DFT results

interstitial O near the interface of amorphous HfO2 on amorphous In2O3, 1.4 Å into the amorphous In2O3 from interface 1, bonded to 2 In + 1 O at charge +2, bonded to 4 In at charge -2
functional: hybrid DFT (HSE06)
remark: one site in one model; one charge is only metastable; the glass itself may hold the carrier; not converged with the cell's size; this method missed its lab check; includes rebonding
vertical level above valence band of amorphous In2O3 (charge -1 to 0): 0.05 eV
relaxation energy after the vertical transition (charge -1 to 0): 2.30 eV
mass-weighted displacement ΔQ between the charge states (0/-1): 21.9 amu^½ Å

an adatom of Si on free-standing monolayer 1T-HfS2
functional: r2SCAN+rVV10
remark: depends on the cell's size; not checked against measurements
formation energy when neutral (from diamond-structure Si): 2.46 eV

carbon at an interstitial site near the interface of nitrided SiO2 with the polar basal faces of 4H-SiC, 0.4 Å into the 4H-SiC from interface 1, the Si face, (0001), of 4H-SiC against nitrided SiO2, bonded to 4 Si at charge +2, bonded to 4 Si at charge -2
functional: hybrid DFT (HSE06)
remark: one site in one model; the defect moves or rebonds away from this site; this method missed its lab check
effective correlation energy U (charge 0): 0.83 eV
effective correlation energy U (charge -1): 0.61 eV

GaN (gallium nitride), vacancy-Fe pair (VGa–FeGa), ground-state structure at each charge state q
functional: DD-r2SCAN
remark: the spin is unsure; not checked against measurements
lowest principal value of the elastic dipole (positive if it expands the crystal) (charge -1, Fermi level at the valence band top): 3.1 eV
middle principal value of the elastic dipole (positive if it expands the crystal) (charge -1, Fermi level at the valence band top): 3.6 eV
highest principal value of the elastic dipole (positive if it expands the crystal) (charge -1, Fermi level at the valence band top): 7.3 eV

WSi2 (tungsten disilicide) in #139, vacancy-assisted Cd migration, on the Si sublattice, in a pair with one Si vacancy
functional: RPBE on r2SCAN geometries
remark: not checked against measurements; may not be converged with the cell's size
solute-vacancy binding energy (positive if they attract): 0.01 eV

beta-gallium(III) oxide, Sn-C pair (SnGa–CO), charge 0, spin 1/2, on the Ga site with 6 O at a mean 2.00 Å and the O site with 3 Ga at a mean 1.87 Å, about Cs symmetry, nucleus: Ga with 6 O at 1.95 to 2.11 Å, 3.36 Å from the atom with the most spin
functional: hybrid DFT (HSE06)
remark: this charge is never the stable one
quadrupole coupling eQVzz/h of ⁶⁹Ga: 13.3 MHz
field-gradient asymmetry η: 0.56
net spin on the atom (in its Voronoi cell): 0.000 electrons
net p spin on the atom (in its PAW sphere): -0.001 electrons

the gas-phase ligand exchange InCl3 + SiF4 → InCl2F + SiClF3
functional: ωB97M-V//ωB97X-D3(BJ)
Eckart tunneling factor at the highest transition state (100 °C): 1
Eckart tunneling factor at the highest transition state (200 °C): 1
Eckart tunneling factor at the highest transition state (300 °C): 1
Eckart tunneling factor at the highest transition state (400 °C): 1

bare Ta(110), Si atom (bonded to 3 C and Cl) of intact adsorbed SiMe3Cl, coverage 0.81 per nm²
functional: RPBE ΔSCF on r2SCAN+rVV10 geometries
remark: its lab check passed, but had no case like this; at best metastable, as a reacted form is lower; a charge-transfer final state, so the main line may lie higher
core-level Si 2p3/2 binding energy (from the Fermi level, calibrated to one measured line): 101.14 eV

a-In–Ga–Zn–O with cation ratio In:Ga:Zn = 4:1:1, O atom (bonded to 1 In, 1 Ga and 1 Zn; 3.17 Å from the defect) at an O vacancy holding one H (charge +1; as H on metal; the missing O was bonded to 2 In, 1 Ga and 1 Zn; nearest metals Ga at 1.6 Å, Zn at 2.1 Å, In at 2.4 Å, In at 2.5 Å and Ga at 3.2 Å)
functional: HSE06 on r2SCAN geometries
remark: such values missed their lab check; a learned potential made the glass
quadrupole coupling C_Q of ¹⁷O: 5.40 MHz

a-SiO2 (normal density, bond-switching model), one Cl2 molecule
functional: PBE0-D3(BJ) on r2SCAN+rVV10 geometries
remark: not checked against measurements; the glass is a bond-switching model
barrier to permeation (highest point of the easiest path through the glass, relative to the free gas, median over 5 cells): 1.58 eV
barrier to diffusion (highest point of the easiest path through the glass, relative to the lowest site, median over 5 cells): 1.91 eV

amorphous In-Ga-Zn oxide (In:Ga:Zn = 5:1:3), Zn atom (bonded to 4 O; 3.83 Å from the defect) at an O vacancy with one H 3.8 Å away (charge -1; as H on metal; the missing O was bonded to 1 Ga and 2 Zn; the metals nearest to the vacant site are In at 1.6 Å, In at 1.8 Å, Zn at 1.9 Å, Zn at 3.5 Å and In at 3.6 Å)
functional: HSE06 on r2SCAN geometries
remark: such values missed their lab check; a learned potential made the glass; it may ionize in a larger cell; metals trap two of the electrons, and in HSE06 such forms are almost never as stable as charge +1; the sign means little, as η is near 1
quadrupole coupling C_Q of ⁶⁷Zn: 18.2 MHz

indium zinc oxide (amorphous, 1 In per 2 Zn), In atom (bonded to 4 O; to 5 O without the defect; 2.64 Å from the defect) at an O vacancy (charge +2; the missing O was bonded to 2 In and 2 Zn; nearest metals Zn at 2.2 Å, In at 2.5 Å, Zn at 2.6 Å, In at 2.6 Å and Zn at 3.3 Å)
functional: LAK on r2SCAN geometries
remark: such values missed their lab check, which had only other elements; a learned potential made the glass
quadrupole coupling C_Q of ¹¹⁵In: 163 MHz

indium gallium oxide (amorphous, 2 In per 1 Ga), In atom (with a share of the trapped electrons; neighbours O at 2.14, 2.29, 2.37 and 2.49 Å; H at 2.03 Å; nearest metal Ga at 2.77 Å; 1.65 Å from the defect) at an O vacancy holding one H (charge -1; as H on metal; the missing O was bonded to 1 In and 2 Ga; nearest metals In at 1.7 Å, Ga at 1.9 Å, Ga at 2.4 Å, In at 3.2 Å and Ga at 3.4 Å)
functional: LAK ΔSCF on r2SCAN geometries
remark: not checked against measurements; a learned potential made the glass; it may ionize in a larger cell; metals trap two of the electrons, and in HSE06 such forms are almost never as stable as charge +1; without the cell's charged background, about 0.2 eV higher per unit of positive charge
core-level In 3d binding-energy shift (relative to its element's mean in the defect-free film): -0.30 eV

ordered In0.5Al0.5P in #115, Ba atom occupying an In lattice site (BaIn)
functional: DFT (r2SCAN)
distance from the Ba atom to its nearest neighbour, P (charge +1): 2.91 Å
displacement of the Ba atom from the lattice site (charge +1): 0.91 Å
distance from the Ba atom to its nearest neighbour, P (charge 0): 2.88 Å
displacement of the Ba atom from the lattice site (charge 0): 0.69 Å
distance from the Ba atom to its nearest neighbour, P (charge -1): 2.92 Å
displacement of the Ba atom from the lattice site (charge -1): 0.40 Å

polar orthorhombic (Pca21) HfO2 with La on 6.25% of the cation sites and compensating vacancies on 1.56% of the O sites, (111) film with ε_xx = ε_yy = -1% in the film plane, one Hf30La2O63 SQS supercell, all polar units switched together via the tetragonal phase
functional: DFT (r2SCAN)
remark: not checked against measurements; the tetragonal structure is distorted
switching barrier: 75.6 meV per formula unit
energy of the reversed state relative to the start, with the dopants left in place: 50.6 meV per formula unit
spontaneous polarization (half the charge switched along c): 47.5 μC/cm²

one Mg atom on a free-standing 1H-MoTe2 sheet with an O impurity on one Te site of the upper surface, adatom arriving from the upper side, at its relaxed position
functional: r2SCAN+rVV10
remark: this method missed its lab check
height above the sheet's mid-plane: 3.09 Å